Computed values

Q: What does TASK give for an O vacancy with added H near the interface of amorphous HfO2 on amorphous Al2O3 (1.9 Å into the amorphous HfO2 from interface 1) (remark: one site in one model; shallow levels aren't counted; the passivant doesn't stay bonded at the defect; a nearby site is lower; a lower state of another sort isn't counted; includes a wider rearrangement of the stack)?
A: The stable charge with the Fermi level at the VBM of amorphous HfO2 is 3 e and the stable charge with the Fermi level at the CBM of amorphous HfO2 is -1 e.

Q: What does HSE06 give for an O vacancy with 2 N in place of 2 O beside it near the interface of amorphous HfO2 on amorphous SiO2 (0.3 Å into the amorphous HfO2 from interface 1) (remark: one site in one model; shallow levels aren't counted; involves a charge at which two N have bonded as N2 or its anion; the defect moves or rebonds away from this site; includes a wider rearrangement of the stack)?
A: The stable charge with the Fermi level at the VBM of amorphous HfO2 is 6 e and the stable charge with the Fermi level at the CBM of amorphous HfO2 is -2 e.